At the DD-RSH-CAM level, an Au-on-Mo substitution in 2H-molybdenum ditelluride (remark: this charge state isn't settled) shows a distance from the Au atom to its nearest neighbour, Te (charge +1) of 2.66 Å, a displacement of the Au atom from the lattice site (charge +1) of 0.66 Å, a distance from the Au atom to its nearest neighbour, Te (charge 0) of 2.66 Å, a displacement of the Au atom from the lattice site (charge 0) of 0.68 Å, a distance from the Au atom to its nearest neighbour, Te (charge -1) of 2.65 Å and a displacement of the Au atom from the lattice site (charge -1) of 0.73 Å.